Computed values

Crystal, Space group, Case, Theory, Remark, Surface energy [J/m2]
Co2Ni3, I4/mmm, "(110)-oriented surface, 3.4 Å film", hybrid DFT (HSE06), doubtful: it includes the strain energy of another functional's geometry, 1.69
Ca2Ti3O8, C2/m, "(110) surface, 5.2 Å film", rigid-ion Morse (force field), -, 1.16